First-principles data

formula  space group  case  method  remark  total magnetization of the cell [μB]  largest on-site spin moment [μB]
KCuTe  P6<sub>3</sub>/mmc, #194  Cd<sub>Cu</sub>, substituted fraction x = 1/8  DFT-r2SCAN  doubtful: the moment doesn't fit the electron count, so bands are partly filled on this k-mesh  0.614  0.095